First-principles data

reaction of SiCl(CH3)3 with HCOOH to form Si(CH3)3(OCHO) and HCl in the gas phase
functional: transition-state theory with Eckart tunneling on ωB97M-V//ωB97X-D3(BJ)
remark: this method missed its lab check on rates
log10 of the high-pressure-limit rate constant (cm³ molecule⁻¹ s⁻¹) at 100 °C: -28.7
log10 of the high-pressure-limit rate constant (cm³ molecule⁻¹ s⁻¹) at 200 °C: -25.8
log10 of the high-pressure-limit rate constant (cm³ molecule⁻¹ s⁻¹) at 300 °C: -23.9
log10 of the high-pressure-limit rate constant (cm³ molecule⁻¹ s⁻¹) at 400 °C: -22.5

otherwise bare Si(001)-(2×1), reaction Si2H5* → SiH2* + SiH3* (decomposition of an adsorbed fragment; the group's SiH3 moves to a surface Si atom that is three or more bonds from its site, and its Si atom bonds to a surface Si atom that is two bonds from its site) at the two atoms of one dimer (Si-Si2H5 and Si-H), surface cell area 2.36 nm²
functional: rev-vdW-DF2//r²SCAN+rVV10
remark: not checked against measurements
reaction energy to the product, at the best site found: -0.82 eV

wurtzite AlN with Nd on 4.17% of the cation sites, stress-free, one quasi-random Al46Nd2N48 cell, single domain
functional: r²SCAN+rVV10
remark: this method missed its lab check
piezoelectric charge constant d33: 5.6 pm/V
piezoelectric charge constant d31: -2.3 pm/V
piezoelectric charge constant d15: -3.4 pm/V
d33,f with in-plane substrate clamping, along c: 4.21 pm/V

C vacancy near the interface of SiO2 on 4H-SiC(11-20), 0.8 Å into the 4H-SiC from interface 2, at a site bonded to 1 O + 3 Si, Fermi level at the VBM of 4H-SiC, against graphite
functional: HISS
remark: one site in one model; not converged with the cell's size; an unsure charge correction; not checked against measurements
defect formation energy E_f for q = -4: 13.42 eV

amorphous-phase Rh80O20, quenched from the melt
functional: PBEsol
remark: a learned potential made the glass
representative O-to-nearest-O distance: 2.71 Å
O-to-closest-Rh separation (typ.): 1.98 Å
representative Rh-to-nearest-Rh distance: 2.54 Å

single Ru adatom at a close-packed step of Cu(100)
functional: r²SCAN+rVV10
remark: this method missed its lab check on barriers; the adatom is metastable, as it's lower once it enters or rearranges the surface
diffusion barrier for hops on the terrace above the step: 0.758 eV
migration barrier along the step bottom, by hopping: 0.415 eV
step-edge crossing barrier for a downward hop, referenced to the adatom at the upper edge: 1.317 eV
step-edge (Ehrlich–Schwoebel) barrier for interlayer hopping, descent saddle minus terrace saddle: 0.623 eV
step-descent barrier by exchange, from the upper step edge: 0.468 eV
ES barrier for descent by exchange, E_saddle(step) − E_saddle(terrace): -0.227 eV

1L MoS2, adsorbed chlorine at an areal density of 11.5 atoms/nm², reaction HCl(g) → Cl(surface) + 1/2 H2(g), surface unit cell of 1.40 nm²
functional: rev-vdW-DF2//r²SCAN+rVV10
remark: not checked against measurements; a rebuilt layer, which a real surface needn't reach
mean reaction energy between zero coverage and this coverage: 0.87 eV

neutral C atom interacting with a neutral Sn atom in vacuum, lowest-energy state found, separate α and β spatial orbitals
functional: scalar-relativistic r²SCAN
number of excess majority-spin electrons at a distance of 0.45 Å: 0.00
number of excess majority-spin electrons at a distance of 0.5 Å: 0.00
number of excess majority-spin electrons at a distance of 0.6 Å: 0.00
number of excess majority-spin electrons at a distance of 0.7 Å: 0.00
number of excess majority-spin electrons at a distance of 0.8 Å: 0.00
number of excess majority-spin electrons at a distance of 0.9 Å: 0.00

the gas-phase reaction NbF5(C2H4) → NbF5 + C2H4
functional: ωB97M-V//PBE0-D3(BJ)
remark: not checked against measurements
enthalpy of bond dissociation at 298 K: 35.9 kJ mol⁻¹
reaction free energy at 298 K and 1 bar: -5 kJ mol⁻¹
reaction free energy at 500 K and 1 bar: -33 kJ mol⁻¹
reaction free energy at 700 K and 1 bar: -60 kJ mol⁻¹

N2H4 at the OH-terminated 4H-SiC(0001) surface, one OH per topmost Si, molecular adsorption, coverage 1.02 nm⁻²
functional: RPBE-D3//r²SCAN+rVV10
remark: not checked against measurements; an idealized termination
adsorption energy (negative if bound): -0.51 eV

the gas-phase dissociative ionization e⁻ + AsF → As⁺ + F + 2 e⁻
functional: B2GP-PLYP-D3(BJ)//ωB97X-D3(BJ)
remark: not checked against measurements; an atom's spin-orbit lowering may be too small
Eth (thermochemical, 0 K): 13.85 eV

interstitial H near the interface of SiO2 on Si(001) under 1.5% biaxial tension, on the a-SiO2 side, 5.5 Å from interface 1, bonds: 1 O at charge +1, 1 Si at charge -1
functional: r²SCAN
remark: one site in one model; shallow levels aren't counted
equilibrium trap charge state with EF at Ev of Si: 1 e
stable charge state with the Fermi level at the conduction band minimum of Si: -1 e

α-quartz GeO2 (space group P3121), N on O's site, charge +1, spin 1, about C1 symmetry, nucleus: O with 2 Ge at 1.75 Å, 3.05 Å from the atom with the most spin
functional: HSE06
remark: a lower, rearranged state exists
isotropic part of the ¹⁷O hyperfine tensor: -3.91 MHz
oxygen-17 anisotropic hyperfine constant b, defined by A∥ = a + 2b: -1.30 MHz
¹⁷O CQ: -7.34 MHz
EFG asymmetry parameter η: 0.72
site spin magnetisation (Voronoi-cell integration): 0.014 electrons
spin-up minus spin-down s occupation in the atom's PAW sphere: 0.001 electrons

trigonal Te (space group P3_121), Cr in an interstitial position (Cr_i)
functional: HSE06
remark: an unsure finite-size correction; a lower state may be missing; spin-orbit coupling matters here, and is left out; less sure for a partly filled d or f shell; a charge may not be stable; this method missed its lab check
(+2/+1) CTL above the VBM: 0.14 eV
(+2/+1) CTL below the CBM: 0.58 eV

bare TiN(100), reaction [C6H6N]* + Ru(dmbd)(CO)3 → [C6H6N]Ru(dmbd)(CO)2* + CO (Ru(dmbd)(CO)3 = tricarbonyl(2,3-dimethylbutadiene)ruthenium) at a full inhibitor layer of aniline (bound by aniline → C6H6N* + ½ H2; 4.5 per nm²), 1.78 nm² cell
functional: rev-vdW-DF2//r²SCAN+rVV10
remark: not checked against measurements; from a constrained structure, not a true saddle
transition-state level, with the zero of energy at the separated reactants: 4.72 eV

InGaZnO4 in the amorphous state, O atom (bonded to 1 In, 1 Ga and 2 Zn; 3.55 Å from the defect) at interstitial H (charge -1; as a hydroxyl; nearest metals Ga at 2.5 Å, Ga at 2.5 Å, Ga at 2.8 Å, Ga at 2.9 Å and In at 3.0 Å)
functional: r²SCAN
remark: such values missed their lab check; a learned potential made the glass; metals trap two of the electrons, and in HSE06 such forms are almost never as stable as charge +1; includes a lasting rearrangement of the glass
NQCC C_Q for ¹⁷O: -2.58 MHz
EFG asymmetry parameter η: 0.35

alpha-Al2O3 (space group R-3c), substitutional Nb impurity at the Al site (Nb_Al), charge state +2, free-carrier scattering neglected, defect concentration 1 × 10²⁰ cm⁻³
functional: PBEsol (partly with r²SCAN force constants) + T-matrix and Boltzmann transport
remark: the same calculation in r2SCAN missed its lab check on dopants that give free carriers; the defect's scattering is probably a little low
⟨τph-def⁻¹⟩ at 2 THz (IFC perturbation only): 0.57 ns⁻¹
⟨τph-def⁻¹⟩ at 3 THz (IFC perturbation only): 3.3 ns⁻¹
⟨τph-def⁻¹⟩ at 4 THz (IFC perturbation only): 13 ns⁻¹
⟨τph-def⁻¹⟩ at 6 THz (IFC perturbation only): 180 ns⁻¹
⟨τph-def⁻¹⟩ at 8 THz (IFC perturbation only): 150 ns⁻¹
⟨τph-def⁻¹⟩ at 12 THz (IFC perturbation only): 170 ns⁻¹

zircon (ZrSiO4), H–vacancy complex (H_i–V_O), most favourable atomic arrangement for each defect charge
functional: HSE06
remark: not checked against measurements
relaxation volume in charge state -2 with the Fermi level at the valence band maximum: 3.0 Å3
trace of the relaxation volume tensor for q = -2, EF at the CBM: -5.8 Å3

HCN adsorbed on Ni(111)
functional: RPBE//rev-vdW-DF2
remark: the same calculation in rev-vdW-DF2 missed its lab check
adsorption energy E_ads (negative = bound): -0.83 eV
formation energy relative to CH4(g), NH3(g) and H2(g): 2.37 eV

the (32-54) twin boundary in WC-type TaN
functional: PBEsol
remark: not checked against measurements
grain boundary energy: 3.212 J/m²

wurtzite AlN (space group P63mc), As on Al's site, charge -1, spin 1/2, about Cs symmetry, nucleus: N with 4 Al at 1.88 to 1.90 Å, 3.33 Å from the atom with the most spin, mean of 2 alike
functional: HSE06
remark: this charge is never the stable one
local p-channel spin population (PAW-sphere projection): 0.009 electrons

reaction Ru(C6H6)(chd)* → Ru(cyclo[CCHCHCHCHCH])(chd)* + H* on Ru(0001) precovered with 1.3 C6H6 per nm², 1.59 nm² cell, chd: 1,3-cyclohexadiene
functional: optB88-vdW//rev-vdW-DF2
remark: this method puts whole depositions too far uphill
reaction energy with each species adsorbed separately: -2.27 eV

CoSi2 (space group Fm-3m), CaF2-type, [111] compression, all other stresses relaxed to zero
functional: r²SCAN
min. phonon freq. (4% compressive strain, small-supercell q-points, excl. Γ acoustic modes, imaginary if < 0): 2.67 THz
min. phonon freq. (6% compressive strain, small-supercell q-points, excl. Γ acoustic modes, imaginary if < 0): 1.30 THz

AlRu (space group Pm-3m), stretched along [100] with all other stress components relaxed to a constant 8 GPa hydrostatic pressure, stress and strain in excess of their hydrostatic values
functional: r²SCAN
volume change at 15% tensile strain: 5.8 %
volume change at 16.3% tensile strain: 6.1 %
volume change at 17.5% tensile strain: 6.3 %
volume change at 18.1% tensile strain: 6.4 %
volume change at 18.8% tensile strain: 6.3 %
volume change at 20% tensile strain: 6.3 %